thallium gallium ditelluride (No. 140)
functional: r2SCAN+rVV10
calculated density: 7.18 g cm⁻³
decomposition energy ΔE_d (compound minus competing phases): -75 meV atom⁻¹
cohesive energy E_c: 3.04 eV per atom

aluminum(II) oxide (No. 58)
functional: r2SCAN meta-GGA
calculated density: 2.47 g cm⁻³
decomposition energy ΔE_d (compound minus competing phases): 172 meV atom⁻¹
cohesive energy E_c: 5.80 eV per atom

NaBa3PdO6 (No. 167)
functional: r2SCAN meta-GGA
calculated density: 6.04 g cm⁻³
decomposition energy ΔE_d (compound minus competing phases): -20 meV atom⁻¹
cohesive energy E_c: 4.63 eV per atom
total DOS at the Fermi energy: 0.60 per eV per atom

scandium monocarbide (No. 62)
functional: r2SCAN meta-GGA
calculated density: 3.81 g cm⁻³
decomposition energy ΔE_d (compound minus competing phases): 8 meV atom⁻¹
cohesive energy E_c: 6.41 eV per atom
total DOS at the Fermi energy: 0.27 per eV per atom
experimental value: ScC (Fm-3m): density = 3.59 g/cm³

Ag2InGaS4 (No. 82)
functional: r2SCAN meta-GGA
calculated density: 4.76 g cm⁻³
decomposition energy ΔE_d (compound minus competing phases): 0 meV atom⁻¹
cohesive energy E_c: 3.44 eV per atom

ZnCo2S4 (Fd-3m)
functional: r2SCAN meta-GGA
calculated density: 4.70 g cm⁻³
decomposition energy ΔE_d (compound minus competing phases): 6 meV atom⁻¹
cohesive energy E_c: 3.87 eV per atom

Y2B3C2 (No. 65)
functional: DFT-LDA
calculated density: 4.82 g cm⁻³
decomposition energy ΔE_d (compound minus competing phases): 11 meV atom⁻¹
total DOS at the Fermi energy: 0.31 per eV per atom

SrNi2(AsO4)2 (No. 148)
functional: r2SCAN+U
calculated density: 5.11 g cm⁻³
decomposition energy ΔE_d (compound minus competing phases): 5 meV atom⁻¹

FeZn6 (No. 12)
functional: r2SCAN meta-GGA
calculated density: 7.57 g cm⁻³
decomposition energy ΔE_d (compound minus competing phases): 43 meV atom⁻¹
cohesive energy E_c: 1.90 eV per atom
total DOS at the Fermi energy: 0.29 per eV per atom

Fe4AlGe (P3m1)
functional: r2SCAN+rVV10
calculated density: 7.39 g cm⁻³
decomposition energy ΔE_d (compound minus competing phases): 95 meV atom⁻¹
cohesive energy E_c: 4.64 eV per atom
total DOS at the Fermi energy: 0.85 per eV per atom

NaSn3Te4 (No. 65)
functional: r2SCAN+rVV10
calculated density: 6.01 g cm⁻³
decomposition energy ΔE_d (compound minus competing phases): 10 meV atom⁻¹
cohesive energy E_c: 3.13 eV per atom
total DOS at the Fermi energy: 0.43 per eV per atom

Ti3Ge (I-4), no spin
functional: r2SCAN meta-GGA
calculated density: 5.37 g cm⁻³
cohesive energy E_c: 4.97 eV per atom
total DOS at the Fermi energy: 0.993 per eV per atom

Mg5SeS4 (R-3m)
functional: r2SCAN+rVV10
calculated density: 3.03 g cm⁻³
decomposition energy ΔE_d (compound minus competing phases): 8 meV atom⁻¹
cohesive energy E_c: 4.05 eV per atom

AuAl16Ti7O40 (No. 42)
functional: r2SCAN meta-GGA
calculated density: 4.06 g cm⁻³
decomposition energy ΔE_d (compound minus competing phases): 53 meV atom⁻¹
cohesive energy E_c: 6.35 eV per atom

Fe3Ir8 (No. 12)
functional: r2SCAN meta-GGA
calculated density: 18.79 g cm⁻³
decomposition energy ΔE_d (compound minus competing phases): 49 meV atom⁻¹
cohesive energy E_c: 6.53 eV per atom
total DOS at the Fermi energy: 0.80 per eV per atom

GeAs4S8 (No. 216)
functional: r2SCAN+rVV10
calculated density: 3.60 g cm⁻³
decomposition energy ΔE_d (compound minus competing phases): 78 meV atom⁻¹
cohesive energy E_c: 3.29 eV per atom

InAsSe (No. 12)
functional: r2SCAN+rVV10
calculated density: 5.75 g cm⁻³
decomposition energy ΔE_d (compound minus competing phases): 69 meV atom⁻¹
cohesive energy E_c: 3.19 eV per atom
total DOS at the Fermi energy: 0.06 per eV per atom

silver indium ditelluride (No. 115)
functional: r2SCAN+rVV10
calculated density: 5.94 g cm⁻³
cohesive energy E_c: 3.02 eV per atom
experimental value: AgInTe2 (I-42d): cohesive energy = 2.68 eV per atom (mass spectrometry); AgInTe2 (chalcopyrite, I-42d): density = 6.12 g/cm³ (X-ray)

elemental iron (No. 225), NSP calculation
functional: r2SCAN meta-GGA
calculated density: 9.35 g cm⁻³
cohesive energy E_c: 3.92 eV per atom
total DOS at the Fermi energy: 1.566 per eV per atom
experimental value: Fe (phase not stated): cohesive energy = 96.5 kcal/mol (latent heat of vaporization); Fe (α, bcc, Im-3m): density = 7.87 g/cm³ (298 K)

La4TeS3 (No. 166)
functional: DFT-LDA
calculated density: 6.27 g cm⁻³
decomposition energy ΔE_d (compound minus competing phases): 9 meV atom⁻¹
total DOS at the Fermi energy: 0.47 per eV per atom

MoRu3 (No. 194)
functional: DFT (PBEsol)
calculated density: 12.03 g cm⁻³
decomposition energy ΔE_d (compound minus competing phases): -23 meV atom⁻¹
total DOS at the Fermi energy: 0.98 per eV per atom

AgZn2InS4 (No. 121)
functional: DFT-LDA
calculated density: 4.83 g cm⁻³
decomposition energy ΔE_d (compound minus competing phases): 15 meV atom⁻¹

Th2Rh2Hg (No. 127)
functional: r2SCAN meta-GGA
calculated density: 12.82 g cm⁻³
decomposition energy ΔE_d (compound minus competing phases): 9 meV atom⁻¹
cohesive energy E_c: 5.50 eV per atom
total DOS at the Fermi energy: 0.58 per eV per atom

bromellite (beryllium monoxide)
functional: r2SCAN meta-GGA
calculated density: 3.03 g cm⁻³
decomposition energy ΔE_d (compound minus competing phases): -2964 meV atom⁻¹
cohesive energy E_c: 6.30 eV per atom
experimental value: density = 3.025 g/cm³ (wurtzite, single crystal), cohesive energy = 1172 kJ/mol (heats of formation)

Y3Te2Se (C2/m)
functional: DFT (PBEsol)
calculated density: 6.30 g cm⁻³
decomposition energy ΔE_d (compound minus competing phases): 48 meV atom⁻¹
total DOS at the Fermi energy: 0.40 per eV per atom

Heusler Ni2ZrIn (Fm-3m)
functional: r2SCAN meta-GGA
calculated density: 8.72 g cm⁻³
decomposition energy ΔE_d (compound minus competing phases): 1 meV atom⁻¹
cohesive energy E_c: 4.79 eV per atom
total DOS at the Fermi energy: 0.80 per eV per atom

Sr2ZnS3 (No. 62)
functional: r2SCAN meta-GGA
calculated density: 3.94 g cm⁻³
decomposition energy ΔE_d (compound minus competing phases): 36 meV atom⁻¹
cohesive energy E_c: 4.24 eV per atom

defect chalcopyrite cadmium selenogallate
functional: r2SCAN+rVV10
calculated density: 5.26 g cm⁻³
decomposition energy ΔE_d (compound minus competing phases): -18 meV atom⁻¹
cohesive energy E_c: 3.32 eV per atom
experimental value: density = 5.32 g/cm³ (defect chalcopyrite)

Ta2GaC MAX phase
functional: r2SCAN meta-GGA
calculated density: 13.00 g cm⁻³
decomposition energy ΔE_d (compound minus competing phases): -11 meV atom⁻¹
cohesive energy E_c: 7.17 eV per atom
total DOS at the Fermi energy: 0.38 per eV per atom
experimental value: density = 13.05 g/cm³ (theoretical density from lattice parameters)

ZrNbC2 (No. 166)
functional: r2SCAN meta-GGA
calculated density: 7.15 g cm⁻³
decomposition energy ΔE_d (compound minus competing phases): -3 meV atom⁻¹
cohesive energy E_c: 7.67 eV per atom
total DOS at the Fermi energy: 0.31 per eV per atom

Pr5Si4 (P41212)
functional: r2SCAN meta-GGA
calculated density: 5.56 g cm⁻³
decomposition energy ΔE_d (compound minus competing phases): -1 meV atom⁻¹
total DOS at the Fermi energy: 0.69 per eV per atom
experimental value: density = 5.829 g/cm³ (X-ray)

Ca8Mo15O29(TeO3) (No. 1)
functional: r2SCAN+U
calculated density: 5.19 g cm⁻³
decomposition energy ΔE_d (compound minus competing phases): 93 meV atom⁻¹